Simulation summary

RbCuO in I4/mmm, Zn replacing Cu, sublattice concentration 1/12; HSE (remark: doubtful: it includes the strain energy of another functional's geometry); substitution energy E_sub: 1.04 eV
Mg2Mo3O8 in P6_3mc, Bi replacing Mg (6-fold site), sublattice concentration 1/4; GGA-PBEsol (remark: doubtful: this method may have relaxed the cell to another structure than the given one); substitution energy E_sub: 3.97 eV
InGaAlSb3 in Pm, Zn replacing Al (site 2 of 2), sublattice concentration 1/4; r²SCAN+rVV10; substitution energy E_sub: 0.52 eV
V2S3 in P-1, Br substituting for S (site 2 of 3), 1 in 18; GGA-PBEsol; substitution energy E_sub: 0.51 eV
Zr3Te2 in I4/mmm, Br replacing Te, sublattice concentration 1/10; BEEF-vdW; substitution energy E_sub: -0.01 eV
tavorite LiCoSO4F, Bi replacing Co (site 1 of 2), sublattice concentration 1/4; GGA-PBEsol; substitution energy E_sub: -0.21 eV
Na2PdS2 in Cmc21, Se substituting for S (5-fold site), 1 in 20; MACE-MPA-0 (machine-learned potential); substitution energy E_sub: 0.10 eV
Hf8C3N2 in C2/m, Se replacing C (site 2 of 2), sublattice concentration 1/6; rev-vdW-DF2 (remark: doubtful: it includes the strain energy of another functional's geometry); substitution energy E_sub: 3.01 eV
V3Ni in Pm-3n, Al replacing Ni, sublattice concentration 1/8; HSE; substitution energy E_sub: -0.44 eV
RuIr in Cm, Au replacing Ru (site 5 of 5), sublattice concentration 1/15; r²SCAN; substitution energy E_sub: 1.54 eV
Pd3Bi in Pmma, Si replacing Bi (site 2 of 2), sublattice concentration 1/8; r²SCAN; substitution energy E_sub: -0.37 eV
MgAg6Al in P4/mmm, Hg substituting for Al, 1 in 4; GGA-PBEsol; substitution energy E_sub: 0.36 eV
In6GaAs7 in Cm, P replacing As (site 3 of 7), sublattice concentration 1/21; r²SCAN; substitution energy E_sub: 0.03 eV
RbK2P in Fm-3m, S replacing P, sublattice concentration 1/8; r²SCAN+D3(BJ) (remark: doubtful); substitution energy E_sub: -0.54 eV
LuPt2Si2 in P4/nmm, Sc replacing Lu, sublattice concentration 1/8; GGA-PBEsol; substitution energy E_sub: 0.30 eV
Ag2CuAsO4 in P1, K replacing Ag (8-fold site), sublattice concentration 1/10; GGA-PBEsol; substitution energy E_sub: -2.88 eV
ordered Cd0.5Hg0.5S in Pmc2_1, Sb replacing S (site 2 of 2), sublattice concentration 1/16; MACE-MPA-0+D3(BJ) (machine-learned potential); substitution energy E_sub: 1.70 eV
stannite Cu2CdSiTe4, Re replacing Cd, sublattice concentration 1/4; SevenNet-0 (machine-learned potential); substitution energy E_sub: 2.60 eV
Ba2FeNbO6 in P4/mmm, Ta replacing Nb, sublattice concentration 1/4; r²SCAN (remark: not the ground state); substitution energy E_sub: -0.71 eV
LaSc2Ga2 in I4/mmm, Nb replacing Sc, sublattice concentration 1/10; GGA-PBEsol; substitution energy E_sub: 0.71 eV
YPt2Pd3 in C2/m, Ir replacing Pt (next to 6 Pd and 6 Pt), sublattice concentration 1/12; r²SCAN+SOC (remark: doubtful: it includes the strain energy of another functional's geometry); substitution energy E_sub: 0.42 eV
Mg3Y4Ir in P4/mmm, Sc replacing Y (14-fold site), sublattice concentration 1/16; HSE; substitution energy E_sub: 0.16 eV
Nb3Rh in Pm-3n, Pd replacing Nb, sublattice concentration 1/24; r²SCAN+rVV10; substitution energy E_sub: 0.22 eV
ordered Ta0.75Nb1.25C in P3m1, Sc replacing Ta (site 1 of 3), sublattice concentration 1/12; r²SCAN; substitution energy E_sub: 0.49 eV
SrIn2P2 in R-3m, Sn replacing P, sublattice concentration 1/14; vdW-DF-cx (remark: doubtful: it includes the strain energy of another functional's geometry); substitution energy E_sub: 1.40 eV
1T-TiS2 in P-3m1, Ir replacing Ti, sublattice concentration 1/9; vdW-DF3-opt2; substitution energy E_sub: 3.40 eV
Rh4SiP in R-3m, Cl replacing P, sublattice concentration 1/4; optB86b-vdW (remark: doubtful: it includes the strain energy of another functional's geometry); substitution energy E_sub: 4.12 eV
vacancy-ordered double perovskite Cs2TeBr6, I replacing Br, sublattice concentration 1/24; PET-OMat-S (machine-learned potential); substitution energy E_sub: 0.47 eV
MnCN2 in R-3m, Ge substituting for N, 1 in 16; GGA-PBEsol; substitution energy E_sub: 4.17 eV
HfZr5N6 in P-6m2, Sc replacing Zr (site 1 of 3), sublattice concentration 1/20; GGA-PBEsol (remark: doubtful); substitution energy E_sub: -0.07 eV
CsCrSe2 in R-3m, Sb replacing Se, sublattice concentration 1/14; PET-OMat-S (machine-learned potential); substitution energy E_sub: 1.95 eV
AgCu2O4 in C2/c, Cd replacing Cu, sublattice concentration 1/8; HSE; substitution energy E_sub: 0.07 eV